{"compound": "hydroxylated m-HfO2(001) (7.6 bridging OH nm⁻²)", "system": "reaction O-H* + O-Zr(NMe2)3* → (O)2Zr(NMe2)2* + HNMe2 (later ligand exchange; following O-H* + Zr(NMe2)4 → O-Zr(NMe2)3* + HNMe2; the grafted Zr is bonded to two O and one OH of the surface), 1.06 nm² cell", "method": "transition-state theory on r2SCAN+rVV10", "remark": "this method missed its lab check on barriers", "log10 of the rate constant of crossing the barrier in s⁻¹ (100 °C)": 7.0, "log10 of the rate constant of crossing the barrier in s⁻¹ (200 °C)": 8.1, "log10 of the rate constant of crossing the barrier in s⁻¹ (300 °C)": 8.8, "log10 of the rate constant of crossing the barrier in s⁻¹ (400 °C)": 9.3}
{"compound": "Zn and Zr co-doped wurtzite GaN (16.7% and 16.7% of cation sites, respectively)", "system": "(0001) film at 0% biaxial strain, one quasi-random Ga32Zn8Zr8N48 cell, lowest unconstrained path found for polarization reversal in 48 formula units", "method": "HSE06 on r2SCAN+rVV10 geometries", "remark": "not checked against measurements", "switching barrier [meV per formula unit]": 82.7}
{"compound": "freestanding (001)-oriented ZrO2 thin film 6 cation layers thick, cut from the ferroelectric orthorhombic Pca2_1 phase", "system": "polar axis c, at +1.5% biaxial strain, bare, faces named by its polarization as cut", "method": "r2SCAN+rVV10", "remark": "not checked against measurements; the film left that phase as it relaxed, and what it became depends on the search", "mean bond length of O bound to 3 cations (at the polarization's negative face) [Å]": 2.06, "mean Bader charge of O bound to 3 cations (at the polarization's negative face) [e]": -1.29}
{"compound": "cubic Y2O3", "space_group": "Ia-3", "system": "Sn on Y's site, charge -2, spin 1/2, on the Y site with 6 O at a mean 2.28 Å, about C3 symmetry, nucleus: O with 3 Y at 2.16 to 2.26 Å, 2.84 Å from the atom with the most spin, mean of 3 alike", "method": "r2SCAN on HSE06 geometries", "remark": "this charge is never the stable one", "quadrupole coupling eQVzz/h of ¹⁷O [MHz]": -1.60, "net spin on the atom (in its Voronoi cell) [electrons]": 0.042}